Calculated properties

Compound	Symmetry	Method	Result
Ba2SrIn2As4	C2/m, monoclinic	DFT-HSE06	lattice constant a 16.75 Å; lattice constant b 4.353 Å; lattice constant c 7.901 Å; density 5.435 g/cm³; mean distance to the nearest neighbour 2.850 Å; β of the conventional cell 109.0 °
InB7P6As2	P3m1, trigonal	r²SCAN+D3(BJ)	lattice constant a 3.176 Å; lattice constant c 24.81 Å; density 4.031 g/cm³; mean distance to the nearest neighbour 2.011 Å; shortest distance from P to its first shell of neighbours 1.942 Å; longest distance from P to its first shell of neighbours 1.977 Å